DFT results

## alpha-Al₂O₃, In incorporated on the Al sublattice, most stable configuration of each charge state
DFT-r2SCAN results
remark: not checked against measurements
minimum principal component of the elastic dipole tensor for q = 0 (positive = expansive): 13.8 eV
P2 (q = 0), elastic dipole tensor eigenvalue with P1 ≤ P2 ≤ P3 (positive for expansion): 17.8 eV
P1 in the 0 charge state (elastic dipole principal values ordered P1 ≥ P2 ≥ P3, positive for dilatation of the crystal): 17.8 eV

## diamond cubic Si, pair made of In on a lattice site and Pt on a lattice site, most stable configuration of each charge state
DFT-r2SCAN results
P_min (q = +1, EF at VBM), lowest principal value of the elastic dipole tensor Pij (P > 0 for expansion): 4.6 eV
intermediate principal double-force moment of the defect (elastic dipole, positive = expansive), charge +1, Fermi level at the top of the valence band: 7.0 eV
largest principal elastic dipole component, q = +1, Fermi level referenced to and set at the VBM (positive sign for lattice dilation): 7.0 eV

## O4 Si1 Zr1 (I4₁/amd, #141), pair made of La incorporated on the Zr sublattice and P incorporated on the Si sublattice, most stable configuration of each charge state
HSEsol results
remark: not checked against measurements
P_min (q = -2, EF at VBM), lowest principal value of the elastic dipole tensor Pij (P > 0 for expansion): 28.2 eV
intermediate principal double-force moment of the defect (elastic dipole, positive = expansive), charge -2, Fermi level at the top of the valence band: 31.8 eV
largest principal elastic dipole component, q = -2, Fermi level referenced to and set at the VBM (positive sign for lattice dilation): 40.4 eV

## baddeleyite (ZrO₂), pair made of Ti incorporated on the Zr sublattice and Y incorporated on the Zr sublattice, most stable configuration of each charge state
DFT-HSE06 results
remark: not checked against measurements
P_min (q = -1, EF at VBM), lowest principal value of the elastic dipole tensor Pij (P > 0 for expansion): -3.0 eV
intermediate principal double-force moment of the defect (elastic dipole, positive = expansive), charge -1, Fermi level at the top of the valence band: 1.5 eV
largest principal elastic dipole component, q = -1, Fermi level referenced to and set at the VBM (positive sign for lattice dilation): 8.1 eV

## monoclinic Ga₂O₃, pair made of N incorporated on the O sublattice and Sn incorporated on the Ga sublattice, most stable configuration of each charge state
DFT-HSE06 results
remark: the pair may not be bound; not checked against measurements
P_min (q = +2, EF at VBM), lowest principal value of the elastic dipole tensor Pij (P > 0 for expansion): -0.8 eV
intermediate principal double-force moment of the defect (elastic dipole, positive = expansive), charge +2, Fermi level at the top of the valence band: 14.0 eV
largest principal elastic dipole component, q = +2, Fermi level referenced to and set at the VBM (positive sign for lattice dilation): 16.8 eV

## 3C-SiC (F-43m), C on Si's site next to N on C's site, in its lowest form at each charge
DFT-r2SCAN results
remark: not checked against measurements
minimum principal component of the elastic dipole tensor for q = 0 (positive = expansive): -20.2 eV
P2 (q = 0), elastic dipole tensor eigenvalue with P1 ≤ P2 ≤ P3 (positive for expansion): -20.2 eV
P1 in the 0 charge state (elastic dipole principal values ordered P1 ≥ P2 ≥ P3, positive for dilatation of the crystal): 7.7 eV

## cubic BAs (F-43m), As on B's site next to As on B's site, in its lowest form at each charge
DFT-r2SCAN results
remark: not checked against measurements
minimum principal component of the elastic dipole tensor for q = 0 (positive = expansive): 19.1 eV
P2 (q = 0), elastic dipole tensor eigenvalue with P1 ≤ P2 ≤ P3 (positive for expansion): 31.9 eV
P1 in the 0 charge state (elastic dipole principal values ordered P1 ≥ P2 ≥ P3, positive for dilatation of the crystal): 39.8 eV

## Ge-I, Fe on a lattice site, most stable configuration of each charge state
DFT-HSE06 results
P_min (q = -2, EF at VBM), lowest principal value of the elastic dipole tensor Pij (P > 0 for expansion): 1.8 eV
intermediate principal double-force moment of the defect (elastic dipole, positive = expansive), charge -2, Fermi level at the top of the valence band: 1.8 eV
largest principal elastic dipole component, q = -2, Fermi level referenced to and set at the VBM (positive sign for lattice dilation): 2.9 eV

## w-AlN, pair made of C incorporated on the N sublattice and C incorporated on the N sublattice, most stable configuration of each charge state
DFT-HSE06 results
remark: not checked against measurements
minimum principal component of the elastic dipole tensor for q = 0 (positive = expansive): -8.1 eV
P2 (q = 0), elastic dipole tensor eigenvalue with P1 ≤ P2 ≤ P3 (positive for expansion): 13.1 eV
P1 in the 0 charge state (elastic dipole principal values ordered P1 ≥ P2 ≥ P3, positive for dilatation of the crystal): 18.0 eV

## 3C-GaP, pair made of Te incorporated on the P sublattice and a Ga monovacancy, most stable configuration of each charge state
DD-r2SCAN results
remark: the spin is unsure; not checked against measurements
minimum principal component of the elastic dipole tensor for q = 0 (positive = expansive): 0.6 eV
P2 (q = 0), elastic dipole tensor eigenvalue with P1 ≤ P2 ≤ P3 (positive for expansion): 1.7 eV
P1 in the 0 charge state (elastic dipole principal values ordered P1 ≥ P2 ≥ P3, positive for dilatation of the crystal): 5.1 eV

## cubic Sc₂O₃ (Ia-3, #206), Sn interstitial, ground-state configuration along the migration path
DFT-r2SCAN results
remark: a rival form or path lies close; not checked against measurements
P_min (q = +4, EF at VBM), lowest principal value of the elastic dipole tensor Pij (P > 0 for expansion): 15.7 eV
intermediate principal double-force moment of the defect (elastic dipole, positive = expansive), charge +4, Fermi level at the top of the valence band: 17.3 eV
largest principal elastic dipole component, q = +4, Fermi level referenced to and set at the VBM (positive sign for lattice dilation): 21.2 eV

## Hf1 O4 Zr1 (Pc, #7), pair made of La incorporated on the Hf sublattice and La incorporated on the Zr sublattice, ordered alloy, ground-state structure in each charge state
DD-r2SCAN results
remark: the pair may not be bound; not checked against measurements
P_min (q = -2, EF at VBM), lowest principal value of the elastic dipole tensor Pij (P > 0 for expansion): 33.3 eV
intermediate principal double-force moment of the defect (elastic dipole, positive = expansive), charge -2, Fermi level at the top of the valence band: 39.0 eV
largest principal elastic dipole component, q = -2, Fermi level referenced to and set at the VBM (positive sign for lattice dilation): 53.8 eV

## cassiterite (SnO₂), Tc incorporated on the Sn sublattice, most stable configuration of each charge state
DD-r2SCAN results
remark: the supercell may bias an open shell's anisotropy; not checked against measurements
P_min (q = +1, EF at VBM), lowest principal value of the elastic dipole tensor Pij (P > 0 for expansion): -9.0 eV
intermediate principal double-force moment of the defect (elastic dipole, positive = expansive), charge +1, Fermi level at the top of the valence band: -7.0 eV
largest principal elastic dipole component, q = +1, Fermi level referenced to and set at the VBM (positive sign for lattice dilation): -3.5 eV

## rutile GeO₂, Cr interstitial, ground-state configuration along the migration path
DFT-PBEsol results
remark: a rival form or path lies close; the supercell may bias an open shell's anisotropy; not checked against measurements
P_min (q = +3, EF at VBM), lowest principal value of the elastic dipole tensor Pij (P > 0 for expansion): 12.3 eV
intermediate principal double-force moment of the defect (elastic dipole, positive = expansive), charge +3, Fermi level at the top of the valence band: 19.7 eV
largest principal elastic dipole component, q = +3, Fermi level referenced to and set at the VBM (positive sign for lattice dilation): 37.2 eV

## alpha-quartz SiO₂ (P3₂21, #154), pair made of Ge incorporated on the Si sublattice and S incorporated on the O sublattice, most stable configuration of each charge state
DFT-HSE06 results
remark: the supercell may bias an open shell's anisotropy; not checked against measurements
P_min (q = +1, EF at VBM), lowest principal value of the elastic dipole tensor Pij (P > 0 for expansion): -0.9 eV
intermediate principal double-force moment of the defect (elastic dipole, positive = expansive), charge +1, Fermi level at the top of the valence band: 1.3 eV
largest principal elastic dipole component, q = +1, Fermi level referenced to and set at the VBM (positive sign for lattice dilation): 6.9 eV

## wurtzite GaN (P63mc), Mn on Ga's site next to interstitial N, in its lowest form at each charge
DFT-HSE06 results
remark: not checked against measurements
P_min (q = +1, EF at VBM), lowest principal value of the elastic dipole tensor Pij (P > 0 for expansion): 4.9 eV
intermediate principal double-force moment of the defect (elastic dipole, positive = expansive), charge +1, Fermi level at the top of the valence band: 14.0 eV
largest principal elastic dipole component, q = +1, Fermi level referenced to and set at the VBM (positive sign for lattice dilation): 20.9 eV